compound  space group  case  theory  remark  isotropic ¹¹B hyperfine coupling constant [MHz]  b(¹¹B) (A∥ = a + 2b) [MHz]  ¹¹B quadrupolar coupling constant CQ [MHz]  Voronoi spin population of the atom [electrons]
BN  F-43m  C on B's site next to Si on B's site, charge +1, spin 1/2, about Cs symmetry, nucleus: B with 4 N at 1.55 to 1.60 Å, 2.57 Å from the atom with the most spin, mean of 2 alike  DD-PBE0 on HSE06 geometries  this charge is never the stable one  4.77  1.21  0.58  0.009